unsupported 6-cation-layer Hf0.5Zr0.5O2 (100) slab cleaved from the antipolar Pbca phase, indices based on a 10.0 × 5.2 × 5.1 Å unit cell, layered Hf/Zr ordering, 2 adsorbed HCl per face, 27 Å² surface cell
functional: PBEsol on r2SCAN+rVV10 geometries
remark: not checked against measurements; the bare film is only metastable
[E(slab + n HCl) − E(bare slab) − n E(HCl)]/n: -1.727 eV

free-standing (010) slab of polar orthorhombic (Pca21) ZrO2 with 6 cation layers, polar axis along c, each face with 1 × (2 N substituted for 3 O) per 27 Å² surface cell
functional: r2SCAN on r2SCAN+rVV10 geometries
remark: not checked against measurements; the bare film is only metastable
ΔE_rxn for the bare film reacting with NH3 to release H2O, per 3 O exchanged for 2 N (negative = exothermic): 4.949 eV